First-principles data

formula  space group  system  theory  remark  result
InGeS3  #12  2D sheet, 2 layers  HISS  -  E_vac − E_VBM 6.38 eV
La2Ag3Zn4In  P-4m2  neutral In-on-Ag antisite (5-fold site), 30-atom cell  PBEsol+D3(BJ)  -  DOS near EF (about ±0.4 eV) 0.674 states/eV per atom
ordered In0.5Ga0.5Se0.5Te0.5  #186  2D sheet, 2 layers  rVV10  -  theoretical lowest direct bandgap 0.827 eV
Co3Ga4  #12  -  HISS  -  DOS near EF (about ±0.4 eV) 0.437 states/eV per atom
GaAlNSb  Cc  (010) surface, 3.7 Å film  HISS+SOC  -  theoretical bandgap 2.39 eV
CoPdGe2Si2(11-20) slab  #160  4.0 Å film  vdW-DF-cx  -  work function φ 4.47 eV
Au5Cu2(001) slab  #15  3.6 Å film  DFT (PBEsol)  -  DOS near EF (about ±0.2 eV) 0.370 states/eV per atom
Cr2Rh5  C2/c  -  r2SCAN meta-GGA  -  DOS near EF (about ±0.4 eV) 1.070 states/eV per atom
Sc2Se2Te(100) slab  #71  7.8 Å film  HSEsol  -  theoretical lowest direct bandgap 1.632 eV
Ag3SnSe3  R-3  neutral Se-on-Sn antisite, 28-atom cell, from the pure elements  DFT (PBEsol)  -  defect formation enthalpy ΔHf 1.67 eV
Ir2Si  #62  aluminum incorporated on the silicon sublattice, 1 in 8  PET-MAD-S 1.6 (machine-learned potential)  -  substitution energy E_sub -0.47 eV
PtNi3Cu2Al4(11-20) slab  #156  4.0 Å film  PET-OMat-S (machine-learned potential)  -  surface energy per unit area 1.43 J m-2
Al3In3PAs5  P1  -  B3LYP  doubtful: it includes the strain energy of another functional's geometry  alloy formation enthalpy from the R3 parent compounds In6PAs5 and Al6PAs5 14.75 meV per atom
HfPd2Te6  P-3m1  -  r2SCAN+D3(BJ)-ATM  -  DOS near EF (about ±0.4 eV) 0.467 states/eV per atom
Ni3CuAl2  P4/mmm  -  HSE06 hybrid DFT  -  average volume per atom 11.5 A^3/atom
BaAu2GaSi  P4/nmm  (100) surface, 9.1 Å film  r2SCAN+SOC  doubtful: it includes the strain energy of another functional's geometry  surface energy per unit area 0.80 J m-2
YNbN2O  Pmc21  -  r2SCAN meta-GGA  -  formation energy per atom -2.11 eV/atom
SrLaAuIn  #216  neutral indium monovacancy, 32-atom cell  r2SCAN meta-GGA  -  average outward breathing displacement of the defect's nearest neighbours -0.020 angstrom; largest displacement of a host atom 0.160 angstrom
FeAs4(110) slab  #12  10.5 Å film  HSE12s  -  theoretical lowest direct bandgap 0.587 eV
Hf2Ti3Al2C3  R3m  neutral Hf vacancy (6-fold site), 40-atom cell, from the pure elements  r2SCAN+SOC  doubtful: it includes the strain energy of another functional's geometry  defect formation enthalpy ΔHf 7.61 eV
Nb2TiVO8  #65  -  DFT (PBEsol)  -  aggregate compressional wave velocity VP 8.286 km/s; transverse elastic wave velocity in the polycrystal 4.328 km/s; Debye temperature derived from elastic moduli 650.1 K
ordered Cd0.75Hg0.25S0.75Te0.25  #25  -  r2SCAN meta-GGA  -  lattice parameter a 4.304 angstrom; lattice parameter b 4.309 angstrom; length of lattice vector c 11.97 angstrom
BaNiZnAs2(100) slab  #119  6.1 Å film  vdW-DF3-opt1  doubtful: it includes the strain energy of another functional's geometry  surface energy per unit area 0.93 J m-2
BaAuGa2(001) slab  #63  14.4 Å film  PET-MAD-S 1.6 (machine-learned potential)  -  surface energy per unit area 0.69 J m-2
TaTi3Co12  #71  -  r2SCAN meta-GGA  doubtful  formation energy per atom -0.13 eV/atom
Ta5Fe  #123  -  SevenNet-l3i5 (machine-learned potential)  -  average volume per atom 17.0 A^3/atom
FrVTe2  #15  -  r2SCAN meta-GGA  -  formation energy per atom -0.83 eV/atom
Y3GeTe2(100) slab  #71  8.4 Å film  r2SCAN meta-GGA  -  DOS near EF (about ±0.2 eV) 0.520 states/eV per atom
LiBa4Ta3O12  #229  neutral tantalum monovacancy, 40-atom cell  DFT-LDA  -  theoretical width of the largest electronic gap close to EF 2.421 eV; theoretical E_gap (HOMO-LUMO) 0.000 eV
2H-TaS2  -  tin incorporated on the tantalum sublattice, 1 in 8  r2SCAN+D3(BJ)  -  substitution energy E_sub 4.20 eV
Ta10Nb(001) slab  #12  14.2 Å film  rev-vdW-DF2  doubtful: it includes the strain energy of another functional's geometry  surface energy per unit area 2.96 J m-2
Au6Ag2In  C2/m  (010) surface, 4.2 Å film  r2SCAN meta-GGA  -  work function φ 4.80 eV